[PBE+SOC] ClIK2 (P4/mmm): calculated band gap = 4.05 eV
[DFT-LDA] Fe3Co (Pmma), (100) surface, 5.9 Å film (remark: doubtful: it includes the strain energy of another functional's geometry): surface energy = 3.31 J/m2